silicon substituting for hafnium near the interface of amorphous HfO2 on amorphous In3GaZn2O8, distance to interface 1 = 2.5 Å, in a-HfO2, O coordination number 8
functional: r2SCAN
remark: one site in one model; a metastable level in HSE06; the glass itself may hold the carrier; involves a charge at which the stack's own anions bond to each other; the same calculation in HSE06 missed its lab check
(+2/+1) charge transition level above the a-In3GaZn2O8 VBM: 0.16 eV

O_i near the a-Al2O3/a-In3GaZn2O8 interface, site 7.3 Å deep on the a-In3GaZn2O8 side of interface 2, coordination 1 In + 1 O + 1 Zn for q = +2, 2 In + 2 Zn for q = -2
functional: HSE06
remark: one site in one model; a metastable level; the glass itself may hold the carrier; this method missed its lab check
(0/-1) charge transition level above the a-In3GaZn2O8 VBM: 2.05 eV
E_C − E_t (0/-1, a-In3GaZn2O8): 0.22 eV
(0/-1) charge transition level above the a-Al2O3 VBM: 2.50 eV
E_C − E_t (0/-1, a-Al2O3): 2.93 eV
(-1/-2) charge transition level above the a-In3GaZn2O8 VBM: 1.43 eV
E_C − E_t (-1/-2, a-In3GaZn2O8): 0.83 eV